First-principles data

According to r2SCAN, In1 P1 (+1.5% uniaxial strain along [110], other dimensions held) has an effective mass of electrons of 0.07 m0. As measured, unstrained In1 P1 (F-43m) has an electron mass of 0.077 m_e (conductivity).
At the PBE level, Ge1 O8 Sn3 in C2/m shows an effective mass of electrons of 0.17 m0.